DFT results

At the r²SCAN level, tetragonal O<sub>3</sub>SrZr shows a mass density of 5.41 g/cm^3, a signed distance to the hull of all other phases (positive above) of 10 meV/atom and a cohesion energy of 6.78 eV atom⁻¹. Experimentally, O3SrZr (I4/mcm) has a density of 5.3 g/cm³ (tetragonal perovskite, 1173 K, theoretical density).

According to r2SCAN+D4, BGaH<sub>6</sub> [#63] has a mass density of 1.54 g/cm^3.

At the r²SCAN level, BaK<sub>2</sub>O<sub>4</sub> [#72] shows a mass density of 3.65 g/cm^3, a signed distance to the hull of all other phases (positive above) of 43 meV/atom and a cohesion energy of 3.68 eV atom⁻¹.

According to r²SCAN, LaMnCuGe<sub>2</sub> (lanthanum manganese copper germanide) [#119] has a mass density of 7.06 g/cm^3, a signed distance to the hull of all other phases (positive above) of 20 meV/atom, a cohesion energy of 4.37 eV atom⁻¹ and a DOS(E<sub>F</sub>) of 0.39 per eV per atom.

At the PBE level, intermetallic SrPdSn [#62] shows a mass density of 6.84 g/cm^3, a signed distance to the hull of all other phases (positive above) of -78 meV/atom, a cohesion energy of 3.58 eV atom⁻¹ and a DOS(E<sub>F</sub>) of 0.43 per eV per atom.

At the r2SCAN+rVV10 level, Rb2LiFeAs2 [P-4m2] shows a mass density of 4.24 g/cm^3, a signed distance to the hull of all other phases (positive above) of 31 meV/atom and a cohesion energy of 2.89 eV atom⁻¹.

At the r²SCAN level, cubic CrN shows a mass density of 6.17 g/cm^3 and a cohesion energy of 5.00 eV atom⁻¹. Experiment gives it a density of 6.1 g/cm³ (B1, X-ray density) and a cohesive energy of 5.14 eV per atom (NaCl type).

According to r²SCAN, Cl<sub>2</sub>O<sub>8</sub>Sr [#12] has a mass density of 3.39 g/cm^3, a signed distance to the hull of all other phases (positive above) of 106 meV/atom and a cohesion energy of 3.16 eV atom⁻¹. In experiments on Cl2O8Sr (phase not stated), the density is 2.973 g/cm³.

At the r2SCAN+rVV10 level, antiperovskite AsMg<sub>3</sub>N [#221] shows a mass density of 3.64 g/cm^3, a signed distance to the hull of all other phases (positive above) of -49 meV/atom and a cohesion energy of 3.58 eV atom⁻¹.

According to r2SCAN+U, Fe<sub>3</sub>Ti<sub>4</sub>O<sub>13</sub> (iron titanium oxide) [#8] has a mass density of 4.12 g/cm^3, a signed distance to the hull of all other phases (positive above) of 87 meV/atom and a DOS(E<sub>F</sub>) of 0.16 per eV per atom.

At the PBE level, intermetallic Sc<sub>3</sub>Hf [#194] shows a mass density of 5.46 g/cm^3, a signed distance to the hull of all other phases (positive above) of 31 meV/atom, a cohesion energy of 4.66 eV atom⁻¹ and a DOS(E<sub>F</sub>) of 1.99 per eV per atom.

At the r2SCAN+U+rVV10 level, HgFeI<sub>4</sub> (mercury iron iodide) [#82] shows a mass density of 5.44 g/cm^3 and a signed distance to the hull of all other phases (positive above) of 23 meV/atom.

At the r²SCAN level, BeO<sub>4</sub>S [#218] shows a mass density of 2.00 g/cm^3, a signed distance to the hull of all other phases (positive above) of 14 meV/atom and a cohesion energy of 4.99 eV atom⁻¹. Experiment gives BeO4S (tetragonal, I-4) a density of 2.5 g/cm³ (298 K).

According to r²SCAN, Cs3MoO3 [P-1] has a mass density of 4.89 g/cm^3, a signed distance to the hull of all other phases (positive above) of 64 meV/atom and a cohesion energy of 3.97 eV atom⁻¹.

According to r²SCAN, intermetallic Ta<sub>3</sub>Ni<sub>4</sub>IrPt<sub>2</sub> [#12] has a mass density of 16.22 g/cm^3, a cohesion energy of 6.61 eV atom⁻¹ and a DOS(E<sub>F</sub>) of 0.418 per eV per atom.

According to r²SCAN, NaLuW<sub>2</sub>O<sub>8</sub> (sodium lutetium tungsten oxide) [#15] has a mass density of 7.59 g/cm^3, a signed distance to the hull of all other phases (positive above) of 15 meV/atom and a cohesion energy of 6.36 eV atom⁻¹.

At the r²SCAN level, PbTiMoO<sub>6</sub> (lead titanium molybdenum oxide) [#143] shows a mass density of 5.94 g/cm^3, a signed distance to the hull of all other phases (positive above) of 58 meV/atom and a cohesion energy of 5.72 eV atom⁻¹.

At the r²SCAN level, orthorhombic Bi<sub>2</sub>O<sub>5</sub>Si [#36] shows a mass density of 7.82 g/cm^3, a signed distance to the hull of all other phases (positive above) of 11 meV/atom and a cohesion energy of 4.91 eV atom⁻¹.

At the r2SCAN+rVV10 level, CsCaBi [Cmcm] shows a mass density of 4.89 g/cm^3, a signed distance to the hull of all other phases (positive above) of 49 meV/atom and a cohesion energy of 2.72 eV atom⁻¹.

At the PBE level, HfH3(BH4) [Pccm] shows a mass density of 4.65 g/cm^3, a signed distance to the hull of all other phases (positive above) of 112 meV/atom and a cohesion energy of 3.31 eV atom⁻¹.

At the r²SCAN level, H<sub>2</sub>Li<sub>4</sub>Mn<sub>3</sub>S<sub>6</sub> [#5] shows a mass density of 2.37 g/cm^3, a signed distance to the hull of all other phases (positive above) of 43 meV/atom and a cohesion energy of 3.61 eV atom⁻¹.

According to PBE, Ba2PbPtO6 [Fm-3m, #225] has a mass density of 8.43 g/cm^3, a signed distance to the hull of all other phases (positive above) of 81 meV/atom, a cohesion energy of 4.61 eV atom⁻¹ and a DOS(E<sub>F</sub>) of 0.69 per eV per atom.

According to r²SCAN, intermetallic Ti<sub>2</sub>RuZn [#225] has a mass density of 7.32 g/cm^3, a signed distance to the hull of all other phases (positive above) of 123 meV/atom, a cohesion energy of 4.70 eV atom⁻¹ and a DOS(E<sub>F</sub>) of 0.68 per eV per atom.

At the r2SCAN+rVV10 level, Ta<sub>8</sub>CoTe (tantalum cobalt telluride) [#59] shows a mass density of 14.72 g/cm^3, a signed distance to the hull of all other phases (positive above) of 170 meV/atom, a cohesion energy of 7.38 eV atom⁻¹ and a DOS(E<sub>F</sub>) of 0.77 per eV per atom.

According to r2SCAN+U, K<sub>2</sub>CuMnF<sub>6</sub> (potassium copper manganese fluoride) [#83] has a mass density of 3.73 g/cm^3, a signed distance to the hull of all other phases (positive above) of 4 meV/atom and a DOS(E<sub>F</sub>) of 0.15 per eV per atom.

According to r2SCAN+rVV10, HgO (mercury oxide) [#63] has a mass density of 11.01 g/cm^3, a signed distance to the hull of all other phases (positive above) of 56 meV/atom and a cohesion energy of 2.19 eV atom⁻¹. In experiments on HgO (Pnma), the cohesive energy is 401.32 kJ/mol (enthalpy of atomisation at 298 K). In experiments on HgO (red, orthorhombic, Pnma), the density is 11.1 g/cm³ (298 K).

At the r2SCAN+rVV10 level, K<sub>2</sub>MgNi<sub>3</sub>O<sub>8</sub> (potassium magnesium nickel oxide) [#12] shows a mass density of 3.89 g/cm^3 and a cohesion energy of 4.43 eV atom⁻¹.

At the r²SCAN level, Mn<sub>3</sub>Ga<sub>2</sub>O<sub>8</sub> (manganese gallium oxide) [#12] shows a mass density of 4.88 g/cm^3, a signed distance to the hull of all other phases (positive above) of 17 meV/atom and a cohesion energy of 4.98 eV atom⁻¹.

According to PBE, Ta<sub>3</sub>W<sub>2</sub>Co<sub>3</sub>B (tantalum tungsten cobalt boride) [#193] has a mass density of 14.70 g/cm^3, a signed distance to the hull of all other phases (positive above) of 100 meV/atom, a cohesion energy of 7.18 eV atom⁻¹ and a DOS(E<sub>F</sub>) of 1.01 per eV per atom.

At the r²SCAN level, intermetallic ZrNi<sub>4</sub>Cd [#166] shows a mass density of 9.00 g/cm^3, a signed distance to the hull of all other phases (positive above) of 80 meV/atom, a cohesion energy of 4.49 eV atom⁻¹ and a DOS(E<sub>F</sub>) of 0.75 per eV per atom.

According to r2SCAN+U, K<sub>3</sub>FeF<sub>6</sub> (potassium iron fluoride) [#87] has a mass density of 2.90 g/cm^3 and a signed distance to the hull of all other phases (positive above) of 8 meV/atom.

At the PBE level, H<sub>2</sub>Si [#63] shows a mass density of 0.81 g/cm^3, a signed distance to the hull of all other phases (positive above) of 32 meV/atom and a cohesion energy of 3.00 eV atom⁻¹.